DFT results

trimethylsilylated α-cristobalite SiO$_{2}$(101) (2.4 OSiMe3/nm², 2.4 OH/nm²), C atom (in a molecule with no bond to the surface; bonded to 3 H and O; C-O 1.41 Å) of intact adsorbed Hf(OMe)4, coverage 0.61 per nm² | HSE06 ΔSCF on r²SCAN+rVV10 geometries (remark: not checked against measurements; one of several forms of this termination) | C 1s binding energy shift relative to C bonded to 3 H and O in gas-phase Hf(OMe)4 -1.39 eV